Calculated properties

Calculations on magnesium scandium oxide (MgSc2O4) (Cmcm) with hybrid DFT (HSE06) yield a calculated band gap of 4.60 eV.
With DFT (PBEsol), we obtain for Ti5MoSb2 (Pmmm) a calculated band gap of 0.00 eV.